crystal	space group	system	method	remark	result
amorphous multicomponent oxide with In, Ga and Zn cations in a mole ratio of 1:2:1	-	O atom (of a hydroxyl; neighbours In at 2.12 Å (which has 6 O), In at 2.31 Å (6 O); H at 0.967 Å; 0.97 Å from the defect) at interstitial H (charge +1; as a hydroxyl; nearest metals In at 2.7 Å, Ga at 2.9 Å, In at 2.9 Å, Ga at 3.2 Å and Ga at 3.3 Å), 1 eV broadening, energy scale calibrated to ZnO's measured peak	r²SCAN with half a core hole	such values missed their lab check; a learned potential made the glass; includes a lasting rearrangement of the glass	O K-edge NEXAFS peak position (5th of 5) 546.4 eV
Si dangling bond (backed by three Si) near the interface of HfO2/SiO2 on Si(001) (model 2)	-	0.6 Å into the Si from interface 4, the lower (001) face of Si against SiO2	DFT (r2SCAN)	one site in one model; the same calculation in HSE06 failed its lab check	effective correlation energy U (negative for negative-U behavior), charge state 0 0.82 eV
isolated slab with 8 metal-atom layers built from bulk P21/c ZrO2 in the (-111) orientation	-	with 4 × (O replaced by 2 F) on each face per 44 Å² cell	r²SCAN+rVV10	not checked against measurements	in-plane surface stress τ in the direction of the 6.76 Å cell vector (positive in tension) -0.49 N/m; in-plane surface stress normal to the 6.76 Å lattice vector (positive = tensile) -1.41 N/m; shear surface stress abs(f_12) (axis 1 along the 6.76 Å lattice vector) 0.62 N/m
α-PbO2-type TiO2 with 3 Si for Ti in 8 formula units	-	one quasi-random cell, stress-free	DFT (LDA)	the same calculation in r2SCAN+rVV10 missed its lab check; these methods wrongly put other TiO2 phases below rutile; the α-PbO2-type cell's phonons weren't tested	energy difference ΔE relative to the rutile structure 18.4 meV per formula unit
cubic Sc2O3	-	interstitial P	hybrid DFT (HSE06)	a lower state may be missing; this method missed its lab check	most positive stable charge 5 e
clean α-Al2O3(0001) surface	-	surface Al atom (bonded to 3 O, and to Cl of the adsorbate; 0.2 Å above the adsorbate-free surface's top heavy atom; one of 2 alike) beside intact adsorbed Si2Cl6, coverage 0.73 per nm²	r²SCAN+rVV10	at best metastable, as a reacted form is lower	d(Al–O) 1.70 Å; Al(surface)-Cl(adsorbate) bond distance 2.50 Å
Mo(110) with adsorbed CH3C(CH)CH3	-	-	rev-vdW-DF2	-	closest C(ads)–Mo(surf) contact 2.16 Å; closest H(ads)–Mo(surf) contact 1.99 Å; d_C–H of the adsorbed species 1.17 Å; largest C-C bond length inside the adsorbate 1.52 Å
RuAl	Pm-3m	Sn diffusion via vacancies, on Al's site, paired with a vacancy of Al	RPBE on r²SCAN geometries	not checked against measurements; a structure wasn't relaxed in its final electronic state; the vacancy wasn't relaxed in its final electronic state	E_b(solute–vacancy), with E_b > 0 for attraction 0.33 eV
2H-AlN	-	W on the Al site, charge +3, no free-carrier scattering, 1e20 defects/cm³, averaged over directions	PBEsol (partly with r²SCAN force constants) + T-matrix and Boltzmann transport	the same calculation in r2SCAN missed its lab check on dopants that give free carriers; the defect's scattering is probably a little low	κ_L at 200 K 99.7 W/m·K; κ_L at 400 K 68.3 W/m·K; κ_L at 600 K 53.3 W/m·K
the gas-phase dissociative electron attachment e⁻ + Mg(NEt2)(OH) → Mg(OH) + NEt2⁻	-	-	PBE0-D3(BJ)//ωB97X-D3(BJ)	not checked against measurements	minimum energy thermochemically required for the reaction at 0 K 2.22 eV
perovskite SrTiO3:Zn,Nb (1 Zn_Ti + 2 Nb_Ti per 8 f.u.)	-	lowest arrangement found, stress-free, space group P1	HSE06 on r²SCAN+rVV10 geometries	not checked against measurements; functionals give different space groups	calculated E_gap 3.0 eV
interstitial H near the interface of SiO2 on Si0.75Ge0.25(001) strained to Si	-	2.0 Å into the amorphous SiO2 from interface 2, bonded to 1 O at charge +1, bonded to 1 H at charge -1	hybrid DFT (HSE06)	one site in one model; the defect moves or rebonds away from this site	net magnetic moment (spin only) in charge state 0 1 μB; shortest bond distance from the H atom, to a neighboring H, charge state 0 0.742 Å; IAO charge of the H atom, charge state 0 0.03 e; largest Hirshfeld atomic magnetic moment, on Si, in charge state 0 0.53 μB
additional Cl atom in a-Ta2N	-	mean over cells, without zero-point energy	PBEsol on rescaled r²SCAN geometries	not checked against measurements; the glass itself settled at a site, which makes this unsure; a saddle's energy may be too low, if the glass itself settled; a most stable site has a host atom moved to another place, and a lower one may have been missed; an unconverged hop may be higher; a cell of the glass isn't fully settled; for H in metallic glasses such barriers are mostly above the measured ones; a learned potential made the glass	E_a for diffusion 3.35 eV
B-O bond-breaking reaction in wet etching of borosilicate glass (modeled as a BF2-OSi(OH)3 cluster) by aqueous OH⁻	-	3 further explicit waters, etchant at 1 mol/L, associative path	LC-ωPBE-D3(BJ)/SMD//B3LYP-D4	this method missed its lab check	ΔG of the reactant complex vs. separated reactants (25 °C) -18.8 kJ mol⁻¹; free energy ΔG of the reaction intermediate referenced to infinitely separated reactants (adduct, 25 °C) -111.5 kJ mol⁻¹; Gibbs free energy of the product complex relative to the separated reactants at 25 °C -109.0 kJ mol⁻¹
gas-phase reaction Sn(OtBu)4 + HF → SnF(OtBu)3 + tBuOH	-	-	PBE0-D3(BJ)	not checked against measurements; the saddle lies below the separated products; the reactants first form a complex; the barrier from the reactants' complex may be much higher	ΔH^‡ at 298 K for one step, referenced to isolated reactants -24.7 kJ mol⁻¹; ΔS‡ (298 K, 1 bar), one step, relative to separated reactants -145 J/(mol K)
TaReSi	Ima2	r2SCAN structure, axes c < a < b	r²SCAN with spin–orbit coupling	-	areal ballistic conductance for transport normal to the (111) plane 0.170 ×10¹⁵ S/m²